Simulation summary

Q: What does hybrid DFT (HSE06) give for Fe on Ga's site next to Si on Ga's site in wurtzite GaN in P63mc (in its lowest form at each charge) (remark: not checked against measurements)?
A: The lowest principal value of the elastic dipole (positive if it expands the crystal) (charge 0) is -4.8 eV, the middle principal value of the elastic dipole (positive if it expands the crystal) (charge 0) is -3.9 eV and the highest principal value of the elastic dipole (positive if it expands the crystal) (charge 0) is -1.8 eV.

Q: What does DFT (r2SCAN) give for Ba on Hf's site next to a vacancy of O in monoclinic HfO2 in P21/c (in its lowest form at each charge) (remark: the supercell may bias an open shell's anisotropy; not checked against measurements)?
A: The lowest principal value of the elastic dipole (positive if it expands the crystal) (charge -1, Fermi level at the valence band top) is 7.2 eV, the middle principal value of the elastic dipole (positive if it expands the crystal) (charge -1, Fermi level at the valence band top) is 17.2 eV and the highest principal value of the elastic dipole (positive if it expands the crystal) (charge -1, Fermi level at the valence band top) is 23.7 eV.

Task: estimate the hybrid DFT (HSE06) result for Sn at the Si position adjacent to Mg at the Si position (Sn_Si–Mg_Si) in α-quartz SiO2 (in its lowest form at each charge) (remark: the supercell may bias an open shell's anisotropy; not checked against measurements).
Answer: lowest principal value of the elastic dipole (positive if it expands the crystal) (charge -1, Fermi level at the valence band top) -4.8 eV, middle principal value of the elastic dipole (positive if it expands the crystal) (charge -1, Fermi level at the valence band top) 2.4 eV and highest principal value of the elastic dipole (positive if it expands the crystal) (charge -1, Fermi level at the valence band top) 11.4 eV

Q: What does hybrid DFT (HSE06) give for Mg at the Al position adjacent to Hf at the Al position (Mg_Al–Hf_Al) in sapphire (Al2O3) (in its lowest form at each charge) (remark: the supercell may bias an open shell's anisotropy; not checked against measurements)?
A: The lowest principal value of the elastic dipole (positive if it expands the crystal) (charge +1, Fermi level at the valence band top) is 22.2 eV, the middle principal value of the elastic dipole (positive if it expands the crystal) (charge +1, Fermi level at the valence band top) is 24.1 eV and the highest principal value of the elastic dipole (positive if it expands the crystal) (charge +1, Fermi level at the valence band top) is 27.3 eV.

Q: What does DFT (r2SCAN) give for Mg at the Si position adjacent to Cl at the C position (Mg_Si–Cl_C) in 4H-SiC (in its lowest form at each charge) (remark: not checked against measurements)?
A: The lowest principal value of the elastic dipole (positive if it expands the crystal) (charge 0) is 19.0 eV, the middle principal value of the elastic dipole (positive if it expands the crystal) (charge 0) is 24.8 eV and the highest principal value of the elastic dipole (positive if it expands the crystal) (charge 0) is 28.0 eV.

Task: estimate the DD-r²SCAN result for Au on Si's site next to interstitial Li in diamond cubic Si in Fd-3m (in its lowest form at each charge).
Answer: lowest principal value of the elastic dipole (positive if it expands the crystal) (charge -1, Fermi level at the valence band top) -0.4 eV, middle principal value of the elastic dipole (positive if it expands the crystal) (charge -1, Fermi level at the valence band top) 7.4 eV and highest principal value of the elastic dipole (positive if it expands the crystal) (charge -1, Fermi level at the valence band top) 8.8 eV

Q: What does hybrid DFT (HSE06) give for interstitial C adjacent to a substitutional Be atom (C_i–Be_C) in diamond (C) (in its lowest form at each charge) (remark: the spin is unsure)?
A: The lowest principal value of the elastic dipole (positive if it expands the crystal) (charge -2, Fermi level at the valence band top) is 8.1 eV, the middle principal value of the elastic dipole (positive if it expands the crystal) (charge -2, Fermi level at the valence band top) is 43.3 eV and the highest principal value of the elastic dipole (positive if it expands the crystal) (charge -2, Fermi level at the valence band top) is 68.2 eV.

Task: estimate the HSEsol result for Y at the Al position adjacent to Sc at the Al position (Y_Al–Sc_Al) in wurtzite AlN in P63mc, No. 186 (in its lowest form at each charge) (remark: not checked against measurements).
Answer: lowest principal value of the elastic dipole (positive if it expands the crystal) (charge 0) 17.4 eV, middle principal value of the elastic dipole (positive if it expands the crystal) (charge 0) 29.5 eV and highest principal value of the elastic dipole (positive if it expands the crystal) (charge 0) 30.2 eV

Q: What does DD-r²SCAN give for a H interstitial defect adjacent to S at the As position (H_i–S_As) in zincblende GaAs in F-43m, No. 216 (in its lowest form at each charge) (remark: the pair may not be bound)?
A: The lowest principal value of the elastic dipole (positive if it expands the crystal) (charge +2, Fermi level at the valence band top) is 4.2 eV, the middle principal value of the elastic dipole (positive if it expands the crystal) (charge +2, Fermi level at the valence band top) is 4.7 eV and the highest principal value of the elastic dipole (positive if it expands the crystal) (charge +2, Fermi level at the valence band top) is 8.7 eV.

Task: estimate the DD-r²SCAN result for Sc at the Sn position (Sc_Sn) in rutile SnO2 (in its lowest form at each charge) (remark: the supercell may bias an open shell's anisotropy; not checked against measurements).
Answer: lowest principal value of the elastic dipole (positive if it expands the crystal) (charge 0) 1.6 eV, middle principal value of the elastic dipole (positive if it expands the crystal) (charge 0) 4.7 eV and highest principal value of the elastic dipole (positive if it expands the crystal) (charge 0) 8.3 eV

Task: estimate the DFT (r2SCAN) result for F on O's site next to Sr on Zr's site in monoclinic ZrO2 in P21/c (in its lowest form at each charge) (remark: not checked against measurements).
Answer: lowest principal value of the elastic dipole (positive if it expands the crystal) (charge -1, Fermi level at the valence band top) 10.7 eV, middle principal value of the elastic dipole (positive if it expands the crystal) (charge -1, Fermi level at the valence band top) 15.1 eV and highest principal value of the elastic dipole (positive if it expands the crystal) (charge -1, Fermi level at the valence band top) 22.3 eV

Q: What does DFT (r2SCAN) give for Cd at the Ga position (Cd_Ga) in β-Ga2O3 (in its lowest form at each charge) (remark: not checked against measurements)?
A: The lowest principal value of the elastic dipole (positive if it expands the crystal) (charge -1, Fermi level at the valence band top) is 11.6 eV, the middle principal value of the elastic dipole (positive if it expands the crystal) (charge -1, Fermi level at the valence band top) is 12.6 eV and the highest principal value of the elastic dipole (positive if it expands the crystal) (charge -1, Fermi level at the valence band top) is 15.3 eV.